Computed values

amorphous mixed oxide of indium, gallium and zinc in the atomic proportions 10:1:1, In atom (bonded to 6 O; 3.06 Å from the defect) at interstitial H (charge -1; as a hydroxyl; nearest metals In at 2.7 Å, In at 2.8 Å, In at 2.8 Å, In at 3.0 Å and In at 3.0 Å)
functional: LAK on r2SCAN geometries
remark: such values missed their lab check, which had only other elements; a learned potential made the glass; metals trap two of the electrons, and in HSE06 such forms are almost never as stable as charge +1; includes a lasting rearrangement of the glass
¹¹⁵In quadrupole coupling C_Q (eQV_zz/h): 184 MHz

In2O3 in the amorphous state, In atom (bonded to 5 O; 2.74 Å from the defect) at interstitial H (charge -1; as a hydroxyl; nearest metals In at 2.3 Å, In at 2.7 Å, In at 2.7 Å, In at 2.8 Å and In at 3.1 Å)
functional: r2SCAN
remark: such values missed their lab check, which had only other elements; a learned potential made the glass; it may ionize in a larger cell; metals trap two of the electrons, and in HSE06 such forms are almost never as stable as charge +1; includes a lasting rearrangement of the glass
¹¹⁵In quadrupole coupling C_Q (eQV_zz/h): 172 MHz
EFG tensor asymmetry: 0.88

amorphous oxide of In and Zn in the atomic ratio 1:5, In atom (bonded to 5 O at 2.08 to 2.18 Å), undefected host, quenched structure no. 6
functional: HSE06 on r2SCAN geometries
remark: such values missed their lab check, which had only other elements; a learned potential made the glass
¹¹⁵In quadrupole coupling C_Q (eQV_zz/h): 137 MHz

amorphous mixed oxide of indium, gallium and zinc in the atomic proportions 2:1:1, In atom (bonded to 7 O; 3.90 Å from the defect) at an O vacancy holding one H (charge -1; as H on metal; the missing O was bonded to 1 In, 2 Ga and 1 Zn; nearest metals Ga at 1.6 Å, Ga at 1.6 Å, Zn at 2.1 Å, In at 2.1 Å and In at 3.7 Å)
functional: LAK on r2SCAN geometries
remark: such values missed their lab check, which had only other elements; a learned potential made the glass; it may ionize in a larger cell; metals trap two of the electrons, and in HSE06 such forms are almost never as stable as charge +1
¹¹⁵In quadrupole coupling C_Q (eQV_zz/h): -334 MHz

amorphous mixed oxide of indium, gallium and zinc in the atomic proportions 2:1:3, In atom (bonded to 5 O; 3.68 Å from the defect) at interstitial H (charge -1; as a hydroxyl; nearest metals Zn at 2.5 Å, Zn at 2.5 Å, In at 2.7 Å, Ga at 2.7 Å and Zn at 3.2 Å)
functional: HSE06 on r2SCAN geometries
remark: such values missed their lab check, which had only other elements; a learned potential made the glass; it may ionize in a larger cell; metals trap two of the electrons, and in HSE06 such forms are almost never as stable as charge +1
¹¹⁵In quadrupole coupling C_Q (eQV_zz/h): -157 MHz

amorphous mixed oxide of indium, gallium and zinc in the atomic proportions 2:3:1, In atom (bonded to 6 O; 2.61 Å from the defect) at interstitial H (charge -1; as a hydroxyl; nearest metals Ga at 2.5 Å, In at 2.6 Å, In at 2.7 Å, In at 3.0 Å and In at 3.2 Å)
functional: r2SCAN
remark: such values missed their lab check, which had only other elements; a learned potential made the glass; it may ionize in a larger cell; metals trap two of the electrons, and in HSE06 such forms are almost never as stable as charge +1
¹¹⁵In quadrupole coupling C_Q (eQV_zz/h): -112 MHz
EFG tensor asymmetry: 0.08

amorphous mixed oxide of indium, gallium and zinc in the atomic proportions 3:2:1, In atom (bonded to 4 O; 3.84 Å from the defect) at interstitial H (charge -1; as H on metal; nearest metals In at 1.8 Å, In at 2.2 Å, Ga at 3.0 Å, Zn at 3.6 Å and In at 3.7 Å)
functional: HSE06 on r2SCAN geometries
remark: such values missed their lab check, which had only other elements; a learned potential made the glass; usually not the lowest form at this charge; includes a lasting rearrangement of the glass
¹¹⁵In quadrupole coupling C_Q (eQV_zz/h): -186 MHz

amorphous mixed oxide of indium, gallium and zinc in the atomic proportions 3:1:1, In atom (bonded to 5 O; 3.87 Å from the defect) at interstitial H (charge -1; as H on metal; nearest metals In at 1.9 Å, In at 2.0 Å, Zn at 2.7 Å, Ga at 2.9 Å and In at 3.4 Å)
functional: LAK on r2SCAN geometries
remark: such values missed their lab check, which had only other elements; a learned potential made the glass; usually not the lowest form at this charge
¹¹⁵In quadrupole coupling C_Q (eQV_zz/h): 248 MHz

amorphous In-Ga oxide (In:Ga = 1:1), In atom (bonded to 5 O; to 6 O without the defect; 2.63 Å from the defect) at an O vacancy (charge 0; the missing O was bonded to 3 In and 1 Ga; nearest metals Ga at 1.6 Å, In at 2.1 Å, In at 2.3 Å, In at 2.6 Å and In at 3.2 Å)
functional: HSE06 on r2SCAN geometries
remark: such values missed their lab check, which had only other elements; a learned potential made the glass
¹¹⁵In quadrupole coupling C_Q (eQV_zz/h): 238 MHz

amorphous oxide of In and Ga in the atomic ratio 1:5, In atom (with a share of the trapped electrons; neighbours O at 2.07, 2.18, 2.23 and 2.50 Å; nearest metal Ga at 2.60 Å; 3.67 Å from the defect) at interstitial H (charge -1; as a hydroxyl; nearest metals Ga at 2.6 Å, In at 2.7 Å, Ga at 2.8 Å, Ga at 2.9 Å and Ga at 3.2 Å)
functional: r2SCAN
remark: such values missed their lab check, which had only other elements; a learned potential made the glass; metals trap two of the electrons, and in HSE06 such forms are almost never as stable as charge +1; includes a lasting rearrangement of the glass
¹¹⁵In quadrupole coupling C_Q (eQV_zz/h): -403 MHz
EFG tensor asymmetry: 0.21

amorphous oxide of In and Ga in the atomic ratio 2:1, In atom (bonded to 5 O; 3.84 Å from the defect) at an O vacancy (charge 0; the missing O was bonded to 2 In and 2 Ga; nearest metals Ga at 1.6 Å, In at 2.1 Å, Ga at 2.2 Å, In at 2.4 Å and Ga at 3.4 Å)
functional: LAK on r2SCAN geometries
remark: such values missed their lab check, which had only other elements; a learned potential made the glass; the structure isn't a minimum in HSE06
¹¹⁵In quadrupole coupling C_Q (eQV_zz/h): 139 MHz

InGaZnO4 in the amorphous state, In atom (with a share of the trapped electrons; neighbours O at 2.18, 2.48 and 2.50 Å; nearest metal Zn at 3.24 Å; 2.26 Å from the defect) at an O vacancy holding two H (charge 0; as one H on metal and a hydroxyl; the missing O was bonded to 3 In; nearest metals In at 2.0 Å, In at 2.2 Å, In at 2.3 Å, Zn at 3.0 Å and In at 3.2 Å)
functional: r2SCAN
remark: such values missed their lab check, which had only other elements; a learned potential made the glass; includes a lasting rearrangement of the glass
¹¹⁵In quadrupole coupling C_Q (eQV_zz/h): -333 MHz
EFG tensor asymmetry: 0.22

amorphous mixed oxide of indium, gallium and zinc in the atomic proportions 5:1:6, In atom (bonded to 5 O at 2.08 to 2.33 Å), undefected host, quenched structure no. 5
functional: HSE06 on r2SCAN geometries
remark: such values missed their lab check, which had only other elements; a learned potential made the glass
¹¹⁵In quadrupole coupling C_Q (eQV_zz/h): 321 MHz

amorphous mixed oxide of indium, gallium and zinc in the atomic proportions 1:1:2, In atom (bonded to 6 O; 3.86 Å from the defect) at an O vacancy holding one H (charge -1; as H on metal; the missing O was bonded to 2 In and 2 Zn; nearest metals Zn at 1.7 Å, Zn at 2.0 Å, In at 2.1 Å, In at 2.1 Å and In at 3.1 Å)
functional: r2SCAN
remark: such values missed their lab check, which had only other elements; a learned potential made the glass; it may ionize in a larger cell; metals trap two of the electrons, and in HSE06 such forms are almost never as stable as charge +1; the sign means little, as η is near 1
¹¹⁵In quadrupole coupling C_Q (eQV_zz/h): 180 MHz
EFG tensor asymmetry: 0.96

amorphous In-Ga oxide (In:Ga = 3:1), In atom (bonded to 6 O at 2.15 to 2.24 Å), defect-free, quenched sample 6
functional: r2SCAN
remark: such values missed their lab check, which had only other elements; a learned potential made the glass
¹¹⁵In quadrupole coupling C_Q (eQV_zz/h): 135 MHz
EFG tensor asymmetry: 0.23

amorphous mixed oxide of indium, gallium and zinc in the atomic proportions 1:4:1, In atom (bonded to 6 O at 2.10 to 2.50 Å), undefected host, quenched structure no. 8
functional: r2SCAN
remark: such values missed their lab check, which had only other elements; a learned potential made the glass
¹¹⁵In quadrupole coupling C_Q (eQV_zz/h): -187 MHz
EFG tensor asymmetry: 0.43